First-principles data

rev-vdW-DF2 gives a freestanding sheet of NbMo2ReS8 (space group Pm, no. 6) (thickness 1 layer) an E_vac − E_CBM of 4.5 eV. HSE06@PBE predicts that the (110) facet of zinc-blende AlP (space group F-43m, no. 216) (9.7 Å thick) has an E_vac − E_CBM of 4.5 eV. PBEsol gives the (001) facet of AlN (space group Fm-3m, no. 225) (4.0 Å thick) an E_vac − E_CBM of 2.0 eV. In experiments on AlN (P63mc), the electron affinity is 1.9 eV. r2SCAN gives the (11-20) facet of ordered Sn0.25Si0.75 (space group R3m, no. 160) (film thickness: 12.2 Å, termination: H) an E_vac − E_CBM of 3.6 eV.